Computed values

Compound; System; Method; Remark; Log10 of the uptake rate on NH-covered TiN over that on SiO2 (250 °C)
TiN(111), with a full layer of NH in the places of the next N versus amorphous SiO2 with 4.1 OH per nm²; "initial uptake of MoCl5 after the inhibitor (dimethylamino)trimethylsilane (100 Pa; a full layer wherever it stays), precursor partial pressure 10 Pa"; transition-state theory on rev-vdW-DF2//r²SCAN+rVV10 (no better than guessing on published processes); "this method missed its lab check on sticking probabilities; first steps on ideal surfaces, not a film's selectivity; one patch of a glass that a learned potential made; the slab has a lower form; this approach missed its lab check on selectivity"; 17.3